DFT results

## monoclinic Sr2SO5 (space group No. 5)
MS1 results
volume: 15.9 Å³ per atom

## Hg3S2Se (space group Cc)
Stillinger-Weber (force field) results
volume: 26.1 Å³ per atom

## monoclinic La2Sc4As2S (space group No. 8)
r²SCAN results
volume: 24.2 Å³ per atom

## Zr2SiGeO8 (space group I-4m2)
LDA results
volume: 11.1 Å³ per atom

## trigonal Pt8Ag (space group No. 162)
r²SCAN results
volume: 15.4 Å³ per atom

## tetragonal Nb3Al2 (space group No. 127)
PET-MAD-S 1.6 (machine-learned potential) results
volume: 17.1 Å³ per atom

## rhombohedral LaH2I (space group No. 166)
r2SCAN+D3(BJ) results
volume: 20.8 Å³ per atom

## triclinic Ba4Au3 (space group No. 2)
PBEsol results
remark: doubtful: it relaxed to a cell whose proportions differ from the given one's by over 8%
volume: 39.8 Å³ per atom

## tetragonal Bi2OS2 (space group No. 129)
SevenNet-l3i5+D3(BJ) (machine-learned potential) results
volume: 21.7 Å³ per atom

## triclinic ordered Hf0.5Zr0.5Si2 (space group No. 2)
HSE06 results
volume: 16.4 Å³ per atom

## trigonal ordered MgSe0.5Te0.5 (space group No. 156)
PBEsol results
volume: 29.6 Å³ per atom

## Zr3Pt2Se10 (space group C2/m)
rev-vdW-DF2 results
volume: 24.1 Å³ per atom

## tetragonal Hf2Ge (space group No. 140)
PET-OMAD-S (machine-learned potential) results
volume: 18.8 Å³ per atom

## tetragonal TiNi8 (space group No. 139)
PBEsol results
volume: 10.8 Å³ per atom

## tetragonal AgZn2AlS4 (space group No. 121)
PET-OMat-S (machine-learned potential) results
volume: 20.9 Å³ per atom

## Ga4As2PBi (space group P-42m)
SG4 results
volume: 23.9 Å³ per atom

## Sn2SiGeS4Se4 (space group P-1)
r2SCAN+D3(BJ) results
volume: 23.0 Å³ per atom

## rhombohedral In4Al2P3Sb2As (space group No. 146)
PBEsol results
volume: 26.8 Å³ per atom

## cubic Cu3IrIn8 (space group No. 221)
PET-MAD-S 1.6 (machine-learned potential) results
volume: 21.0 Å³ per atom

## tetragonal CsRbRuCl4Br2 (space group No. 119)
AM05 results
volume: 30.5 Å³ per atom

## monoclinic SnReS4 (space group No. 8)
vdW-DF results
remark: doubtful: the cells may differ in a second way, such as a distortion that only some of them made, so their differences needn't come from the stated change
volume: 22.5 Å³ per atom

## monoclinic BaTa2Se3S3 (space group No. 8)
HSE06 results
volume: 28.3 Å³ per atom

## rhombohedral Na4AgI5 (space group No. 166)
HSE06 results
volume: 33.0 Å³ per atom

## BeCd4Te5 (space group Imm2)
SevenNet-l3i5 (machine-learned potential) results
volume: 33.4 Å³ per atom

## tetragonal TiCo4Ge6 (space group No. 121)
MACE-MPA-0 (machine-learned potential) results
volume: 14.5 Å³ per atom

## monoclinic Ag2Cu3Al (space group No. 10)
r²SCAN results
volume: 13.9 Å³ per atom

## Mn3N2 (space group R-3c)
r²SCAN results
volume: 10.0 Å³ per atom

## monoclinic Sb2Te5 (space group No. 12)
rVV10 results
volume: 37.0 Å³ per atom

## tetragonal NbCoC2 (space group No. 123)
PBEsol results
volume: 9.7 Å³ per atom

## monoclinic Ag2CdSiS3Te (space group No. 8)
PET-OMat-S (machine-learned potential) results
volume: 24.8 Å³ per atom

## HfTi2S6 (space group C2/m)
LDA results
volume: 18.4 Å³ per atom

## monoclinic Ba4Zn2As2BiSb (space group No. 6)
r²SCAN results
volume: 35.8 Å³ per atom